Compound & Symmetry & System & Method & Average O–O bond length over 2 bonds to the defect O [angstrom] \\
\hline
cubic Y2O3 & Ia-3 & interstitial O, charge +2, C1 symmetry & RPBE at r²SCAN's lattice & 1.487 \\